First-principles data

At the r2SCAN level, Sc₅TiRu₆ [Immm, #71] shows a resistivity times mean free path along worst axis of 9.19 ×10⁻¹⁶ Ω m².
According to r2SCAN, FeNi₅As [P4/mmm, #123] has a resistivity times mean free path along worst axis of 31.0 ×10⁻¹⁶ Ω m².